Computed values

RPBE on rescaled r2SCAN geometries predicts that the W-F pair (W on Mo's site and F off-centre on a vacant Mo site) in Mo (Im-3m) (108-site supercell, 3.80 Å apart, on lattice sites 4.46 Å apart, sharing 2 host neighbours, F beside 5 Mo) (remark: the same calculation in r2SCAN missed its lab check on indium's pairs in Cu and Ag; may include binding to the vacancy beside F) has a binding energy (positive for attraction) of -0.008 eV.